Compound, Space group, Case, Functional, Remark, Mean electron effective mass [m_e]
Ge1 O6 Si2, "C222, no. 21", -, GGA-PBEsol, -, 0.54
Mg2 Pb3 S5, "C2/m, no. 12", -, mBJ, -, 0.32
C8H4N2S2, "P21/c, no. 14", at 2 GPa, DFT-LDA, doubtful, 4.43
RaAgSCl, P4/nmm, -, HSE06 hybrid DFT, -, 0.27
Al2 Ca1 O6 Zr1, "R3, no. 146", -, GGA-PBEsol, doubtful, 2.03
C1 Mg1 N2, "R-3m, no. 166", -1.5% biaxial strain parallel to (11-20), mBJ, doubtful, 1.01
C2H4Bi4, Cc, -, PBEsol+D3, -, 0.53
Al3 S1 Se2, "P3m1, no. 156", -, DFT-LDA, -, 0.47
V2OH2F2, C2/c, -, optB88-vdW, -, 2.35
CdZn4S2Se3, R3m, "+2.4% biaxial strain in the (0001) plane, other dimensions held", r2SCAN meta-GGA, -, 0.14
Cd2 Mg1 Te3, "Cc, no. 9", uniaxial strain ε = +1% along [010], GGA-PBEsol, -, 0.10
CH3GeNO, Pnma, at 4 GPa, DFT-LDA, -, 1.23
Cd5 Mg2 Te7, "R3m, no. 160", -, DFT-LDA, -, 0.07
CsHgTlCl6, P312, -, HSE12s, -, 0.88
ScInS2, P63/mmc, -1% biaxial strain in the (10-10) plane, HSE06 hybrid DFT, -, 0.39
O3 Si1 Zn1, "R-3c, no. 167", -, r2SCAN meta-GGA, -, 0.34